Formula	Symmetry	System	Theory	Remark	Result
Ti4SnBiN2	#187	As substitutional on Bi, 1/4 substitution	GGA-PBEsol	doubtful	ΔE_sub -1.3 eV
CoNi2Sn4	#12	(1 1 0) slab, 7.6 Å thick film	HSE03	doubtful: it includes the strain energy of another functional's geometry	surface energy σ 1.3 J m-2
Hf5Co4Zn	#123	(1 1 0) slab, 8.9 Å thick film	MACE-MPA-0 (machine-learned potential)	-	surface energy σ 1.6 J m-2
Ta2NbMo3	#123	(1 1 0) slab, 4.5 Å thick film	GGA-PBEsol	-	N(E) within ~0.2 eV of EF 1.284 states/eV per atom
InSbS	#12	2D sheet, 4-layer slab	rVV10	-	energy of cleavage 0.4 J m-2
Al2O3 (alumina)	#6	Cl substitutional on O (site 8 of 9), 1/18 substitution	GGA-PBEsol	-	total spin moment per cell 1 μB; maximum site-projected spin moment 0.108 μB
Hf2Mo3Cr	#166	-	r²SCAN	-	N(E) within ~0.4 eV of EF 0.579 states/eV per atom
Ga2BN2P	Imm2	(100) surface, 6.4 Å film	HSE06	-	IP 6.0 eV
RbAuS2	#127	-	PET-MAD-S 1.6 (machine-learned potential)	-	mean atomic volume 27 Å^3/atom
ordered Zr0.5Ti0.5Si0.5Ge0.5	#6	(0 1 0) slab, 9.2 Å thick film	GGA-PBEsol	-	work function Φ 3.8 eV
Bi2Pd	Fm-3m	neutral Pd vacancy, 24-atom cell, Pd-rich	optB88-vdW	-	formation enthalpy 0.8 eV
Ni2GaS3	#9	-	GGA-PBEsol	-	N(E) within ~0.4 eV of EF 0.753 states/eV per atom
Y2IrNi	#38	-	MACE-MPA-0 (machine-learned potential)	without LO-TO splitting	highest optical phonon frequency at Γ 171 cm-1
K2TlPO4	#44	-	r²SCAN	-	E_f -2.1 eV per atom
Ga5AlSb6	#25	-	r²SCAN	-	a-axis lattice constant 4.346 Å; b 13.03 Å; lattice parameter c 6.128 Å
FePt2Ga	#139	neutral Pt-on-Ga antisite defect, 32 atoms per supercell	GGA-PBEsol	-	N(E) within ~0.4 eV of EF 0.789 states/eV per atom; near-EF spin polarization -64.40 %; total spin moment per cell 27.12 μB; maximum site-projected spin moment 3.057 μB
NiAl5	#164	(10-10) slab, 9.8 Å thick film	HSE06	-	work function Φ 4.0 eV
MgMnVP2O8F2	#2	neutral O vacancy (site 4 of 4), relative to the pure elements, supercell of 30 atoms	r²SCAN	-	formation enthalpy 4.6 eV
MgZr2Rh	#99	(1 1 0) slab, 4.6 Å thick film	GGA-PBEsol	doubtful	N(E) within ~0.2 eV of EF 0.953 states/eV per atom
Zr2TiN	P63/mmc	-	GGA-PBEsol	-	mean atomic volume 16 Å^3/atom
stannite Ag2CdGeSe4	I-42m	Au substituting for Ag, 1 in 10	r2SCAN+rVV10	-	calculated highest occupied to lowest unoccupied eigenvalue gap 0.166 eV
Hf3Ta2NbN6	#156	O substitutional on N (site 4 of 6), 1/24 substitution	optB86b-vdW	doubtful: it includes the strain energy of another functional's geometry	ΔE_sub -1.0 eV
CaMgAg4	#216	-	r²SCAN	-	N(E) within ~0.4 eV of EF 0.450 states/eV per atom
SrIn2N2	#194	-	BEEF-vdW	-	electron band mass 0.07 m₀